First-principles data

[r2SCAN] Hf1 N2 Ti2 (011) in Immm: vacuum work function = 3.7 eV
[r2SCAN] Zr6Co2N in C2/m, (100) surface: vacuum work function = 3.8 eV
[r2SCAN+rVV10] Cu1 Ga1 Sr1 (201) in P213: vacuum work function = 3.3 eV
[r2SCAN] Ca1 Pd4 Sn2 (210) in P42/mnm: vacuum work function = 3.6 eV
[r2SCAN] PrIrSn2 in Immm, (103) surface: vacuum work function = 3.9 eV
[r2SCAN] Ca2 Co3 O8 (110) in C2/m, without spin polarization: vacuum work function = 4.8 eV
[r2SCAN+rVV10] Bi1 Cd1 Na1 (013) in Pnma: vacuum work function = 3.9 eV
[r2SCAN] ZrHg in P4/mmm, (101) surface: vacuum work function = 4.2 eV